First-principles data

Y₂BiS (R3̄m)
functional: r²SCAN+rVV10
S-site Vzz: -2.01 ×10²¹ V/m²
asymmetry parameter of the electric field gradient at S: 0.00
S NQCC (absolute value): 3.38 MHz
highest ν_NQR(S): 1.69 MHz

K₂NaYBr₆ (P2₁/c)
functional: r²SCAN+rVV10
K-site Vzz: -0.71 ×10²¹ V/m²
asymmetry parameter of the electric field gradient at K: 0.42
K NQCC (absolute value): 1.03 MHz
highest ν_NQR(K): 0.532 MHz
Na-site Vzz: 0.167 ×10²¹ V/m²
asymmetry parameter of the electric field gradient at Na: 0.76

Ti₆CON (P4₂nm)
functional: r²SCAN
N-site Vzz: 0.19 ×10²¹ V/m²
asymmetry parameter of the electric field gradient at N: 0.61
N NQCC (absolute value): 0.095 MHz
highest ν_NQR(N): 0.085 MHz

Sr₂InSnN (P2₁/m)
functional: r²SCAN+rVV10
N-site Vzz: 3.03 ×10²¹ V/m²
asymmetry parameter of the electric field gradient at N: 0.37
N NQCC (absolute value): 1.50 MHz
highest ν_NQR(N): 1.26 MHz